Task: estimate the r2SCAN result for YPdAuIn (F-43m, cubic).
Answer: interband ε2 (0.5 eV) 82, interband ε2 (0.75 eV) 52, interband ε2 (1 eV) 35, interband ε2 (1.25 eV) 20, interband ε2 (1.5 eV) 13 and interband ε2 (2 eV) 7.1

Task: estimate the r2SCAN result for Nb5Ni4As4 (I4/m, tetragonal).
Answer: interband ε2 (0.5 eV) 61, interband ε2 (0.75 eV) 53, interband ε2 (1 eV) 41, interband ε2 (1.25 eV) 34, interband ε2 (1.5 eV) 29 and interband ε2 (2 eV) 22

Task: estimate the r2SCAN result for Sr2Sn3 (Immm, orthorhombic).
Answer: interband ε2 (0.5 eV) 26, interband ε2 (0.75 eV) 26, interband ε2 (1 eV) 19, interband ε2 (1.25 eV) 11, interband ε2 (1.5 eV) 9.2 and interband ε2 (2 eV) 8.2

Q: What does r2SCAN give for Cu2Au3Ge (P4/mmm, tetragonal)?
A: The interband ε2 (0.5 eV) is 82, the interband ε2 (0.75 eV) is 72, the interband ε2 (1 eV) is 50, the interband ε2 (1.25 eV) is 38, the interband ε2 (1.5 eV) is 22 and the interband ε2 (2 eV) is 14.

Q: What does r2SCAN give for Y4NiAl (F-43m, cubic)?
A: The interband ε2 (0.5 eV) is 64, the interband ε2 (0.75 eV) is 40, the interband ε2 (1 eV) is 35, the interband ε2 (1.25 eV) is 26, the interband ε2 (1.5 eV) is 23 and the interband ε2 (2 eV) is 20.

Task: estimate the r2SCAN result for Sr2Pd6ZnSi (C2/m, monoclinic).
Answer: interband ε2 (3 eV) 11 and interband ε2 (5 eV) 4.1

Task: estimate the r2SCAN result for SnGe (F-43m).
Answer: interband ε2 (0.5 eV) 3.5, interband ε2 (0.75 eV) 4.0, interband ε2 (1 eV) 5.3, interband ε2 (1.25 eV) 9.0, interband ε2 (1.5 eV) 21 and interband ε2 (2 eV) 16

Q: What does r2SCAN give for Cu4SnGe (Cmcm, orthorhombic)?
A: The interband ε2 (0.5 eV) is 107, the interband ε2 (0.75 eV) is 65, the interband ε2 (1 eV) is 49, the interband ε2 (1.25 eV) is 39, the interband ε2 (1.5 eV) is 24 and the interband ε2 (2 eV) is 14.

Q: What does r2SCAN give for Mg3Au3Ga8 (Immm, orthorhombic)?
A: The interband ε2 (3 eV) is 18 and the interband ε2 (5 eV) is 4.1.

Q: What does r2SCAN give for Mg3AgAu12 (P4/mmm, tetragonal)?
A: The interband ε2 (3 eV) is 8.7 and the interband ε2 (5 eV) is 4.2.

Task: estimate the r2SCAN result for Ti2Pd2Cu2InAl (P-4m2).
Answer: interband ε2 (3 eV) 14 and interband ε2 (5 eV) 11

Q: What does r2SCAN give for CaMg2Ag2 (I4/mmm)?
A: The interband ε2 (0.5 eV) is 69, the interband ε2 (0.75 eV) is 51, the interband ε2 (1 eV) is 34, the interband ε2 (1.25 eV) is 26, the interband ε2 (1.5 eV) is 13 and the interband ε2 (2 eV) is 5.2.

Task: estimate the r2SCAN result for UBC (Cmcm, orthorhombic).
Answer: interband ε2 (3 eV) 12 and interband ε2 (5 eV) 8.0

Q: What does r2SCAN give for MgCuAg2 (Fm-3m, cubic)?
A: The interband ε2 (0.5 eV) is 36, the interband ε2 (0.75 eV) is 7.3, the interband ε2 (1 eV) is 2.8, the interband ε2 (1.25 eV) is 1.4, the interband ε2 (1.5 eV) is 0.80 and the interband ε2 (2 eV) is 0.38.

Task: estimate the r2SCAN result for YbPd3 (Pm-3m, cubic).
Answer: interband ε2 (3 eV) 17 and interband ε2 (5 eV) 11

Task: estimate the r2SCAN result for BaCu5As3 (Cmcm, orthorhombic).
Answer: interband ε2 (3 eV) 14 and interband ε2 (5 eV) 7.8

Task: estimate the r2SCAN result for SrSc4Al5 (P4/mmm, tetragonal).
Answer: interband ε2 (3 eV) 11 and interband ε2 (5 eV) 5.8

Q: What does r2SCAN give for Zr4ZnSn (P4/mcc)?
A: The interband ε2 (3 eV) is 13 and the interband ε2 (5 eV) is 9.0.

Task: estimate the r2SCAN result for Sc4Pd3Ga16 (P4/mmm, tetragonal).
Answer: interband ε2 (0.5 eV) 40, interband ε2 (0.75 eV) 44, interband ε2 (1 eV) 39, interband ε2 (1.25 eV) 41, interband ε2 (1.5 eV) 44 and interband ε2 (2 eV) 33

Task: estimate the r2SCAN+U result for CuPt3O6 (Cmmm, orthorhombic).
Answer: interband ε2 (3 eV) 8.5 and interband ε2 (5 eV) 6.7

Task: estimate the r2SCAN result for La3Ga5TaO14 (P321, trigonal).
Answer: interband ε2 (3 eV) 0.28 and interband ε2 (5 eV) 0.07

Q: What does r2SCAN give for Ca3Pd3Ga2 (Cmcm, orthorhombic)?
A: The interband ε2 (3 eV) is 6.5 and the interband ε2 (5 eV) is 4.1.

Q: What does r2SCAN give for PtInSi (P4/nmm, tetragonal)?
A: The interband ε2 (3 eV) is 12 and the interband ε2 (5 eV) is 6.4.

Q: What does r2SCAN give for ZrPd2Bi (P4/mmm, tetragonal)?
A: The interband ε2 (3 eV) is 20 and the interband ε2 (5 eV) is 10.

Q: What does r2SCAN give for Y2Ti2Si2C (I4/mmm, tetragonal)?
A: The interband ε2 (3 eV) is 12 and the interband ε2 (5 eV) is 8.1.

Task: estimate the r2SCAN result for Mg2IrZn6 (P42/mnm, tetragonal).
Answer: interband ε2 (3 eV) 16 and interband ε2 (5 eV) 5.2

Q: What does r2SCAN give for SrPtSi2 (Cmcm, orthorhombic)?
A: The interband ε2 (0.5 eV) is 40, the interband ε2 (0.75 eV) is 24, the interband ε2 (1 eV) is 21, the interband ε2 (1.25 eV) is 17, the interband ε2 (1.5 eV) is 14 and the interband ε2 (2 eV) is 11.

Task: estimate the r2SCAN result for Ca6MgAg5 (P2/m, monoclinic).
Answer: interband ε2 (0.5 eV) 25, interband ε2 (0.75 eV) 8.3, interband ε2 (1 eV) 5.4, interband ε2 (1.25 eV) 5.3, interband ε2 (1.5 eV) 5.6 and interband ε2 (2 eV) 6.6

Task: estimate the r2SCAN result for Sc8Ge3Te4S (R-3m).
Answer: interband ε2 (0.5 eV) 3.2, interband ε2 (0.75 eV) 3.4, interband ε2 (1 eV) 7.5, interband ε2 (1.25 eV) 11, interband ε2 (1.5 eV) 13 and interband ε2 (2 eV) 13

Q: What does r2SCAN give for Ba2RhAuZn6 (Fm-3m, cubic)?
A: The interband ε2 (0.5 eV) is 11, the interband ε2 (0.75 eV) is 31, the interband ε2 (1 eV) is 11, the interband ε2 (1.25 eV) is 4.6, the interband ε2 (1.5 eV) is 7.1 and the interband ε2 (2 eV) is 15.

Q: What does r2SCAN give for Rh2ZrIn (Fm-3m, cubic)?
A: The interband ε2 (3 eV) is 20 and the interband ε2 (5 eV) is 11.

Task: estimate the r2SCAN result for IrZnSn4 (C2/m).
Answer: interband ε2 (0.5 eV) 64, interband ε2 (0.75 eV) 43, interband ε2 (1 eV) 39, interband ε2 (1.25 eV) 34, interband ε2 (1.5 eV) 33 and interband ε2 (2 eV) 31